Simulation summary

Al2CaB2O7 [R32]
functional: GGA-PBEsol
remark: doubtful
hole mass (harmonic mean over directions): 4.295 m_e

Ga2AgNaS2Te2 [C2]
functional: GGA-PBEsol
mean electron effective mass: 0.14 electron masses